Calculated properties

When an ultrathin sheet of orthorhombic tungsten telluride (1 monolayer) is calculated with PBE+D3(BJ), the energy of cleavage is 0.58 J/m². When a Mn-for-Co substitution (next to 2 Co, 6 Ni and 4 Pt) in orthorhombic Co₃Pt₂Ni₃ (Pmmm) (1/12 substitution) is calculated with PBEsol, the a is 3.597 angstrom, the b is 3.643 angstrom, the c lattice constant is 7.195 angstrom, the ⟨d_NN⟩ (dopant site, 12-fold coordination) is 2.579 angstrom and the ΔV/V (per-atom volumes) is 0.563 %. When an In-for-Sn substitution in rhombohedral SnSb₂Se₂Te₂ (R3m) (1/4 substitution) is calculated with r2SCAN+rVV10, the a is 4.172 angstrom, the c lattice constant is 41.11 angstrom, the ⟨d_NN⟩ (dopant site, 3-fold coordination) is 2.750 angstrom and the ΔV/V (per-atom volumes) is -1.385 %. When a substitutional Sn impurity in orthorhombic elemental gallium (Ga) (Cmce) (1/32 substitution) is calculated with PBEsol, the a is 4.634 angstrom, the b is 7.623 angstrom, the c lattice constant is 4.470 angstrom, the ⟨d_NN⟩ (dopant site, 7-fold coordination) is 2.835 angstrom and the ΔV/V (per-atom volumes) is 1.683 %. When Al7InSb7As (Cm) is calculated with PET-OMAD-S (machine-learned potential), the compression modulus is 51 GPa. When monoclinic ordered Hf₀.₅Ti₀.₅VO₄ (P2) is calculated with r2SCAN, the maximum local spin moment is 1.103 Bohr magnetons. When the neutral S vacancy (site 1 of 3) in rhombohedral ordered CdS₀.₆Se₀.₄ (R3m) (supercell size: 30 atoms, reference: pure elements) is calculated with PBE, the E_form is 2.60 eV. We ran MACE-MPA-0 (machine-learned potential) on the (11-20) facet of rhombohedral Hf₄N₃ (R3m) (4.8-Å-thick slab) and found that its surface energy γ is 2.09 J/m². We ran PBE on the neutral N vacancy (site 4 of 4) in trigonal ZnIn₆GeN₈ (P3m1) (supercell of 32 atoms) and found that its max. displacement of host atoms is 0.080 angstrom. We ran PBE on the (100) facet of perovskite calcium manganate (Pnma) (10.7-Å-thick slab) (remark: not the ground state) and found that its valence band maximum below the vacuum level is 5.48 eV. When the neutral Ag vacancy (site 3 of 4) in hexagonal trisilver arsenide (Ag₃As) (P6₃cm) (Ag-rich case, periodic cell with 24 atoms) is calculated with PET-MAD-S 1.6 (machine-learned potential), the E_form is 0.24 eV. When a neutral Sc-on-Ni antisite in half-Heusler ScNiSb (supercell size: 24 atoms, reference: pure elements) is calculated with PET-OMat-S (machine-learned potential), the E_form is 4.23 eV. We ran PBE on S substituting for N (next to 1 Si) in ZnSiN2 (R3m) (1 in 14) and found that its a is 3.140 angstrom, its c lattice constant is 15.82 angstrom, its mean separation between the doped site and its nearest neighbour (NN) is 2.144 angstrom and its ΔV/V (per-atom volumes) is 4.433 %. When the neutral Si vacancy (next to 3 Mo, 1 Ru and 4 Si) in orthorhombic RuMo₃Si₈ (Cmmm) (supercell size: 24 atoms, reference: pure elements) is calculated with PW91 (remark: doubtful: it includes the strain energy of another functional's geometry), the E_form is 1.21 eV. We ran PBE on the (100) facet of tetragonal BaAl₄ (I4/mmm) (4.6-Å-thick slab) and found that its surface energy γ is 0.81 J/m². When a neutral interstitial H atom in monoclinic Na₂Cu₂TeO₆ (C2/m) (supercell size: 33 atoms, reference: pure elements) is calculated with PBEsol, the E_form is -0.34 eV. We ran LDA on the (001) facet of cubic LiZn (Fd-3m) (8.9-Å-thick slab) and found that its mean nearest-neighbour distance is 2.531 angstrom, its slab thickness between the outermost nuclei is 7.967 angstrom and its minimum nearest-neighbour distance is 2.465 angstrom. We ran vdW-DF-cx on a film with its surfaces parallel to the (110) planes of YNbPd (~9 Å thick) and found that its density of states N(E) averaged over approximately E_F ± 0.2 eV is 1.068 states/eV per atom. We ran PBEsol on an ultrathin sheet of ordered GeTe₀.₅Se₀.₅ and found that its valence band maximum below the vacuum level is 4.30 eV. When the neutral In vacancy (site 2 of 5) in trigonal In₅AlN₆ (P3m1) (supercell size: 36 atoms, reference: pure elements) is calculated with LDA (remark: doubtful: it includes the strain energy of another functional's geometry), the E_form is 6.86 eV. When a neutral Nb vacancy (site 1 of 3) in TaNb3S4Se4 (P3m1) (36-atom cell, from the pure elements) is calculated with r2SCAN+D3(BJ)-ATM (remark: doubtful: it includes the strain energy of another functional's geometry), the E_form is 5.48 eV. We ran PBEsol on Al2NP (P3m1) (remark: doubtful: it includes the strain energy of another functional's geometry) and found that its enthalpy of formation is -0.71 eV/atom. We ran r2SCAN on a neutral interstitial N atom in triclinic NiAl₇ (P-1) (Ni-rich case, periodic cell with 32 atoms) (remark: doubtful: it includes the strain energy of another functional's geometry) and found that its E_form is -0.93 eV. When monoclinic Cs₅KZnSe₄ (Cc) is calculated with PBE, the harmonic average of the effective mass of holes over crystal directions is 1.514 m0 and the energy of mixing ΔE_mix (reference states: K₆ZnSe₄ and Cs₆ZnSe₄, both in space group P63mc) is 10.32 meV per atom.